Calculated properties

- tetragonal Pt₅AlP in No. 123: DFT-r2SCAN total DOS at the Fermi energy calculated with SOC 0.13 per eV per atom, cohesive energy including spin-orbit coupling 5.29 eV atom⁻¹
- monoclinic Ca₄CuAu in No. 15: DFT-r2SCAN total DOS at the Fermi energy calculated with SOC 0.69 per eV per atom
- tetragonal Sr₂MgPt₃Zn₄ in No. 115: DFT-r2SCAN total DOS at the Fermi energy calculated with SOC 0.42 per eV per atom
- orthorhombic Y₂Rh₄PtB₄ in No. 69: DFT-r2SCAN total DOS at the Fermi energy calculated with SOC 0.35 per eV per atom, cohesive energy including spin-orbit coupling 6.14 eV atom⁻¹
- orthorhombic HfPd₈Sb₂ in No. 71: DFT-r2SCAN total DOS at the Fermi energy calculated with SOC 0.33 per eV per atom
- monoclinic La₂Pd₆Sb in No. 12: DFT-r2SCAN total DOS at the Fermi energy calculated with SOC 0.75 per eV per atom
- orthorhombic Ni₅Pt₂Sb in No. 69: DFT-r2SCAN total DOS at the Fermi energy calculated with SOC 1.18 per eV per atom
- orthorhombic TiMoRe in No. 63: DFT-r2SCAN total DOS at the Fermi energy calculated with SOC 0.43 per eV per atom